First-principles data

Tl3TbAs2O6 (P-3m1) by r2SCAN shifted to the HSE06 gap → refractive index in the long-wavelength limit 2.17, high-frequency dielectric constant 4.72, n(589 nm) 2.27, long-wavelength Δn 0.020, birefringence value (Δn) at λ = 589 nm 0.043, V-number 17
NaNdCu2F8 (I422) by r2SCAN shifted to the HSE06 gap → refractive index in the long-wavelength limit 1.49, high-frequency dielectric constant 2.21, n(589 nm) 1.50, long-wavelength Δn 0.024, birefringence value (Δn) at λ = 589 nm 0.026, V-number 82
C12H18Au2CuN6 (P21) by r2SCAN+rVV10 shifted to the HSE06 gap → refractive index in the long-wavelength limit 1.75, high-frequency dielectric constant 3.05, n(589 nm) 1.78, long-wavelength Δn 0.120, birefringence value (Δn) at λ = 589 nm 0.128, V-number 26
Li2VF5·H2O (P-1) by r2SCAN+U shifted to the HSE06 gap → refractive index in the long-wavelength limit 1.46, high-frequency dielectric constant 2.12, n(589 nm) 1.46, long-wavelength Δn 0.065, birefringence value (Δn) at λ = 589 nm 0.068, V-number 72
C4H8ErNO8 (P21) by r2SCAN+rVV10 shifted to the HSE06 gap → refractive index in the long-wavelength limit 1.61, high-frequency dielectric constant 2.60, n(589 nm) 1.63, long-wavelength Δn 0.049, birefringence value (Δn) at λ = 589 nm 0.053, V-number 57
NaAg2CeBr6 (R3) by r2SCAN+U shifted to the HSE06 gap → refractive index in the long-wavelength limit 1.88, high-frequency dielectric constant 3.52, n(589 nm) 1.92, long-wavelength Δn 0.004, birefringence value (Δn) at λ = 589 nm 0.005, V-number 28
Ca2PbMgBr8 (P2/m) by r2SCAN+rVV10 shifted to the HSE06 gap → refractive index in the long-wavelength limit 1.92, high-frequency dielectric constant 3.67, n(589 nm) 1.97, long-wavelength Δn 0.064, birefringence value (Δn) at λ = 589 nm 0.071, V-number 23
Ca2TeO5 (C2/c) by r2SCAN shifted to the HSE06 gap → refractive index in the long-wavelength limit 1.83, high-frequency dielectric constant 3.33, n(589 nm) 1.85, long-wavelength Δn 0.032, birefringence value (Δn) at λ = 589 nm 0.034, V-number 43
Tl3Bi2InS6 (C2/m) by r2SCAN shifted to the HSE06 gap with spin–orbit coupling → refractive index in the long-wavelength limit 3.57, high-frequency dielectric constant 12.7, n(589 nm) 4.18, long-wavelength Δn 0.160, birefringence value (Δn) at λ = 589 nm 0.322, direct optical absorption onset E_onset at 1 μm⁻¹ 1.36 eV
ordered WTe0.5Se0.5S (P3m1) by r2SCAN+rVV10 shifted to the HSE06 gap → refractive index in the long-wavelength limit 3.66, high-frequency dielectric constant 13.4, n(589 nm) 4.05, long-wavelength Δn 0.815, birefringence value (Δn) at λ = 589 nm 0.900, direct optical absorption onset E_onset at 1 μm⁻¹ 1.18 eV
Zn2MnSiO6 (P21) by r2SCAN+U shifted to the HSE06 gap → refractive index in the long-wavelength limit 2.03, high-frequency dielectric constant 4.10, n(589 nm) 2.13, long-wavelength Δn 0.112, birefringence value (Δn) at λ = 589 nm 0.142, direct optical absorption onset E_onset at 1 μm⁻¹ 2.65 eV
TaVRu2Sb2 (Pm) by r2SCAN shifted to the HSE06 gap → refractive index in the long-wavelength limit 4.29, high-frequency dielectric constant 18.4, n(589 nm) 6.63, long-wavelength Δn 0.030, birefringence value (Δn) at λ = 589 nm 0.178, direct optical absorption onset E_onset at 1 μm⁻¹ 1.72 eV
NaH4I (Immm) by r2SCAN+rVV10 shifted to the HSE06 gap → refractive index in the long-wavelength limit 1.55, high-frequency dielectric constant 2.40, n(589 nm) 1.58, long-wavelength Δn 0.087, birefringence value (Δn) at λ = 589 nm 0.093, V-number 29
NaSr2LaSe4 (P2/m) by r2SCAN+rVV10 shifted to the HSE06 gap → refractive index in the long-wavelength limit 2.28, high-frequency dielectric constant 5.21, n(589 nm) 2.43, long-wavelength Δn 0.075, birefringence value (Δn) at λ = 589 nm 0.094, direct optical absorption onset E_onset at 1 μm⁻¹ 3.12 eV
CeMgTeO6 (P-31c) by r2SCAN shifted to the HSE06 gap → refractive index in the long-wavelength limit 2.02, high-frequency dielectric constant 4.07, n(589 nm) 2.09, long-wavelength Δn 0.020, birefringence value (Δn) at λ = 589 nm 0.029, V-number 17
Li7CmO6 (P1) by r2SCAN shifted to the HSE06 gap → refractive index in the long-wavelength limit 2.12, high-frequency dielectric constant 4.51, n(589 nm) 1.88, long-wavelength Δn 0.355, birefringence value (Δn) at λ = 589 nm 0.292, direct optical absorption onset E_onset at 1 μm⁻¹ 1.44 eV
Rb2NaNiF6 (I4/mmm) by r2SCAN+U shifted to the HSE06 gap → refractive index in the long-wavelength limit 1.53, high-frequency dielectric constant 2.35, n(589 nm) 1.55, long-wavelength Δn 0.054, birefringence value (Δn) at λ = 589 nm 0.060, V-number 27
Sr2Bi2O2Se3 (C2/m) by r2SCAN shifted to the HSE06 gap with spin–orbit coupling → refractive index in the long-wavelength limit 3.14, high-frequency dielectric constant 9.89, n(589 nm) 3.92, long-wavelength Δn 1.158, birefringence value (Δn) at λ = 589 nm 1.927, direct optical absorption onset E_onset at 1 μm⁻¹ 1.28 eV
LiPuI4 (P2/m) by r2SCAN+rVV10 shifted to the HSE06 gap → refractive index in the long-wavelength limit 2.00, high-frequency dielectric constant 3.98, n(589 nm) 2.06, long-wavelength Δn 0.068, birefringence value (Δn) at λ = 589 nm 0.079, V-number 21
C32H22CuN8O4S4 (P1) by r2SCAN+rVV10 shifted to the HSE06 gap → refractive index in the long-wavelength limit 1.96, high-frequency dielectric constant 3.85, n(589 nm) 2.07, long-wavelength Δn 0.425, birefringence value (Δn) at λ = 589 nm 0.532, direct optical absorption onset E_onset at 1 μm⁻¹ 1.70 eV
C16H18N4Na2O12V2 (P-1) by r2SCAN+rVV10 shifted to the HSE06 gap → refractive index in the long-wavelength limit 1.97, high-frequency dielectric constant 3.88, n(589 nm) 2.22, long-wavelength Δn 0.611, birefringence value (Δn) at λ = 589 nm 1.059, direct optical absorption onset E_onset at 1 μm⁻¹ 2.42 eV
Rb2UBrCl6 (P1) by r2SCAN+U shifted to the HSE06 gap → refractive index in the long-wavelength limit 1.69, high-frequency dielectric constant 2.86, n(589 nm) 1.54, long-wavelength Δn 0.088, birefringence value (Δn) at λ = 589 nm 0.201, direct optical absorption onset E_onset at 1 μm⁻¹ 1.70 eV
CuScSb2S5 (Cmc21) by r2SCAN+rVV10 shifted to the HSE06 gap → refractive index in the long-wavelength limit 3.01, high-frequency dielectric constant 9.04, n(589 nm) 3.44, long-wavelength Δn 0.201, birefringence value (Δn) at λ = 589 nm 0.270, direct optical absorption onset E_onset at 1 μm⁻¹ 1.85 eV
half-Heusler ThNiSn by r2SCAN shifted to the HSE06 gap → refractive index in the long-wavelength limit 4.97, high-frequency dielectric constant 24.7, n(589 nm) 3.57, direct optical absorption onset E_onset at 1 μm⁻¹ 0.63 eV, computed absorption onset relative to the band gap 0.06 eV, direct optical absorption onset E_onset at 10 μm⁻¹ 0.95 eV